Simulation summary

## bare Cu(111), F atom (bonded to C; one of 3 alike) of intact adsorbed CF3, coverage 1.14 per nm²
r2SCAN on r2SCAN+rVV10 geometries results
ground-state QTAIM charge of F: -0.69 e
final-state Bader charge of F, including the core-hole charge: 0.02 e
Bader electrons gained by the adsorbate upon core-hole creation (overestimates the charge transfer): 0.41

## gas-phase reaction BEt3 + H2O → BEt2(OH) + C2H6
transition-state theory on ωB97M(2)//PBE0-D3(BJ) results
remark: not checked against measurements; the barrier from the reactants' complex may be much higher
log10 of the pseudo-first-order rate constant in s⁻¹ at 100 Pa of co-reactant and 200 °C: -7.9
log10 of the pseudo-first-order rate constant in s⁻¹ at 100 Pa of co-reactant and 300 °C: -6.1
log10 of the pseudo-first-order rate constant in s⁻¹ at 100 Pa of co-reactant and 400 °C: -4.9